DFT results

We ran DFT (PBEsol) on LaAuIn2Si (Imm2) and found that its wavenumber of the lowest-lying optical phonon at the Brillouin zone centre (negative if imaginary) is -57.02 1/cm.
We ran r2SCAN meta-GGA on TaRuP (#216) (cell parameters taken from TaRuAs) and found that its computed E$_g$ (direct) is 1.421 eV.